DFT results

Compound, Space group, Method, Result
monoclinic CuScBiCrO6, Cm, r2SCAN meta-GGA, calculated density 6.763 g/cc; average nearest-neighbour interatomic distance 1.945 angstrom; lattice parameter along the a axis 9.782 angstrom; lattice parameter b 5.278 angstrom; average distance from Bi to its 5 nearest neighbors 2.298 angstrom; average distance from Sc to its 5 nearest neighbors 2.125 angstrom
In2Ga3As2Sb3, R3m, r2SCAN meta-GGA, lattice parameter along the a axis 4.331 angstrom; c lattice constant 53.21 angstrom; calculated density 5.498 g/cc; average nearest-neighbour interatomic distance 2.602 angstrom
Ga3AlSb2As2, Amm2, DFT-LDA, E_f -0.20 eV/atom
orthorhombic AgCuAu2, Pmm2, r2SCAN meta-GGA, volume per atom 16.1 A^3/atom